{"formula": "GaN", "case": "complex of Ga-site B and N-site As (BGa–AsN), net magnetization 0 μB (q = +2), 1 μB (q = +1)", "xc": "HISS", "remark": "such values missed their lab check", "lattice relaxation energy in charge state +2, starting from the relaxed structure of charge state +1 [eV]": 0.99, "lattice relaxation energy in charge state +1, starting from the relaxed structure of charge state +2 [eV]": 2.23}
{"formula": "N substituting for O near the a-HfO₂/a-InGaZn₄O₇ interface", "case": "d = 4.0 Å from interface 2 into a-InGaZn₄O₇, first shell 1 Ga / 2 Zn", "xc": "TASK", "remark": "one site in one model; shallow levels aren't counted; includes a wider rearrangement of the stack; a more oxidized form may be more stable", "equilibrium charge state for E_F = E_VBM of a-InGaZn₄O₇ [e]": 5, "stable defect charge for the Fermi level at the bottom of the conduction band of amorphous InGaZn₄O₇ [e]": -1}
{"formula": "reaction RhCp(CO)2* → RhCp(CO)* + CO* on Rh(111) precovered with 5.7 CO per nm²", "case": "1.57 nm² surface supercell", "xc": "harmonic transition-state theory on r²SCAN+rVV10//rev-vdW-DF2", "remark": "the same calculation in rev-vdW-DF2 missed its lab check on clean surfaces' barriers; the slab's lower magnetic state isn't used; may be too fast, as any rise to the separated fragments isn't counted", "log10 of the rate constant of the forward reaction in s⁻¹ at 200 °C": 12.6, "log10 of the rate constant of the forward reaction in s⁻¹ at 300 °C": 12.6, "log10 of the rate constant of the forward reaction in s⁻¹ at 400 °C": 12.6, "log10(reaction probability per collision from the gas) at 300 °C, site blocking by the layer ignored": 0.0}
{"formula": "zinc blende Si₀.₅Ge₀.₅", "case": "complex of a vacant Si site and Si-site Ga (VSi–GaSi), an ordered alloy, charge 0, spin 1/2, about C1 symmetry, nucleus: Ga with 4 Ge at 2.42 to 2.56 Å, part of the defect, 4.38 Å from the atom with the most spin", "xc": "HSE06", "remark": "rough, as it's sensitive to the k-mesh; the isotropic part lacks core polarization", "isotropic hf interaction constant a of ⁶⁹Ga [MHz]": -9.21, "dipolar hyperfine coupling T(⁶⁹Ga) (A∥ = A_iso + 2T) [MHz]": 1.98}